First-principles data

Formula; Symmetry; Case; Theory; Remark; Surface energy [J/m2]
Tl₂ZrSe₃; No. 11; (010) surface, d_slab = 8.0 Å; HSE06; -; 0.2
MgY₂Sc; No. 99; (110) surface, d_slab = 9.9 Å; r2SCAN; -; 1.0
CaPt2Ga2; P4/nmm; (100) surface, 8.2 Å film; PET-MAD-S 1.6 (machine-learned potential); -; 1.1
LaNiRhSn₂; No. 129; (100) surface, d_slab = 6.6 Å; PBEsol; -; 1.3
Y₂ZnAl; No. 123; (110) surface, d_slab = 10.0 Å; HSE06; doubtful: it includes the strain energy of another functional's geometry; 1.2
CaO₃; No. 41; (100) surface, d_slab = 11.3 Å; r2SCAN+D4; doubtful: it includes the strain energy of another functional's geometry; 0.7
ZnTiN2; Pna21; (010) surface, 6.5 Å film; HSE06; -; 1.7
Au₃Cu; No. 166; (11-20) surface, d_slab = 8.5 Å; WC; doubtful: it includes the strain energy of another functional's geometry; 1.7